{"compound": "Lu₂ZrO₅", "space_group": "Cmcm", "method": "r2SCAN meta-GGA", "phononic thermal conductivity κph parallel to the crystallographic a axis at 300 K from the BTE at the r2SCAN level [W/mK]": 12.79, "lattice thermal cond. κ_latt ∥ b (T = 300 K, r2SCAN, Boltzmann eq.) [W/mK]": 8.73, "lattice thermal conductivity along the c axis at 300 K (BTE, r2SCAN) [W/mK]": 13.90, "MFP below which phonons contribute 50% of κ_lat at 300 K (r²SCAN, BTE) [nm]": 83.9, "Tr(κL)/3 of the isotopically pure material at 300 K (BTE, r2SCAN functional) [W/mK]": 11.84, "proportion of heat-carrying phonon scattering due to four-phonon interactions in an r2SCAN BTE calculation at 300 K [%]": 5.5}
{"compound": "LiMgAlH₆", "space_group": "P321", "method": "r2SCAN+rVV10", "phononic thermal conductivity κph parallel to the crystallographic a axis at 300 K from the BTE at the r2SCAN level [W/mK]": 10.40, "lattice thermal cond. κ_latt ∥ b (T = 300 K, r2SCAN, Boltzmann eq.) [W/mK]": 10.40, "lattice thermal conductivity along the c axis at 300 K (BTE, r2SCAN) [W/mK]": 12.43, "MFP below which phonons contribute 50% of κ_lat at 300 K (r²SCAN, BTE) [nm]": 55.8, "Tr(κL)/3 of the isotopically pure material at 300 K (BTE, r2SCAN functional) [W/mK]": 11.50, "proportion of heat-carrying phonon scattering due to four-phonon interactions in an r2SCAN BTE calculation at 300 K [%]": 4.4}
{"compound": "orthorhombic ZnGeN2", "space_group": "Pna21", "method": "r2SCAN meta-GGA", "phononic thermal conductivity κph parallel to the crystallographic a axis at 300 K from the BTE at the r2SCAN level [W/mK]": 61.88, "lattice thermal cond. κ_latt ∥ b (T = 300 K, r2SCAN, Boltzmann eq.) [W/mK]": 63.81, "lattice thermal conductivity along the c axis at 300 K (BTE, r2SCAN) [W/mK]": 66.16, "MFP below which phonons contribute 50% of κ_lat at 300 K (r²SCAN, BTE) [nm]": 466.9, "Tr(κL)/3 of the isotopically pure material at 300 K (BTE, r2SCAN functional) [W/mK]": 69.02, "proportion of heat-carrying phonon scattering due to four-phonon interactions in an r2SCAN BTE calculation at 300 K [%]": 4.0}
{"compound": "In₂GeSe", "space_group": "I4̄2d", "method": "r2SCAN meta-GGA", "phononic thermal conductivity κph parallel to the crystallographic a axis at 300 K from the BTE at the r2SCAN level [W/mK]": 6.16, "lattice thermal cond. κ_latt ∥ b (T = 300 K, r2SCAN, Boltzmann eq.) [W/mK]": 6.16, "lattice thermal conductivity along the c axis at 300 K (BTE, r2SCAN) [W/mK]": 5.99, "MFP below which phonons contribute 50% of κ_lat at 300 K (r²SCAN, BTE) [nm]": 110.2, "Tr(κL)/3 of the isotopically pure material at 300 K (BTE, r2SCAN functional) [W/mK]": 6.16, "proportion of heat-carrying phonon scattering due to four-phonon interactions in an r2SCAN BTE calculation at 300 K [%]": 17.3}
{"compound": "wurtz-stannite AgCd₂GaS₄", "method": "r2SCAN meta-GGA", "phononic thermal conductivity κph parallel to the crystallographic a axis at 300 K from the BTE at the r2SCAN level [W/mK]": 1.99, "lattice thermal cond. κ_latt ∥ b (T = 300 K, r2SCAN, Boltzmann eq.) [W/mK]": 1.84, "lattice thermal conductivity along the c axis at 300 K (BTE, r2SCAN) [W/mK]": 2.11, "MFP below which phonons contribute 50% of κ_lat at 300 K (r²SCAN, BTE) [nm]": 82.9, "Tr(κL)/3 of the isotopically pure material at 300 K (BTE, r2SCAN functional) [W/mK]": 1.99, "proportion of heat-carrying phonon scattering due to four-phonon interactions in an r2SCAN BTE calculation at 300 K [%]": 24.0}